{"compound": "diffusion of the Si self-interstitial along the coincidence interface of B20 CoSi(001) with Ti-terminated TiN(111)", "system": "domain-matched at 6:15 surface unit cells, 0° twist, TiN carrying strains of 1.5% and -2.4%", "method": "r²SCAN", "remark": "this method missed its lab check; an idealized interface; the host has moments that may be an artifact; not relaxed in its magnetic state; the defect's lowest form includes an antisite, and might come apart; r2SCAN probably overstates its magnetism; the interface was relaxed in a higher electronic state", "migration barrier in the easiest direction minus the bulk's [eV]": 1.15}
{"compound": "diffusion of the pair of substitutional P and a vacancy on Ni sites along the Σ7 (321)[-111] symmetric tilt grain boundary in CsCl-type NiAl", "method": "RPBE", "remark": "not checked against measurements; a path might leave an antisite behind", "migration barrier in the easiest direction minus the bulk's [eV]": -0.17, "migration barrier in the easiest direction minus the bulk's, plus the segregation energy [eV]": -1.50}